DFT results

With DFT-PBE, we obtain for TiNb2TaO8 [Pm, monoclinic] a ΔH_f of -2.7 eV atom⁻¹.

With DFT (LDA), we obtain for WReS2Se2 [P3m1, trigonal] (remark: doubtful: it includes the strain energy of another functional's geometry) a ΔH_f of -0.6 eV atom⁻¹.

With MACE-MPA-0 (machine-learned potential), we obtain for LaSbTe3 [P2_1/m, monoclinic] a ΔH_f of -0.8 eV atom⁻¹.

Calculations on cubic K2SeBr6 [Fm-3m, cubic] with revPBE yield a ΔH_f of -0.9 eV atom⁻¹.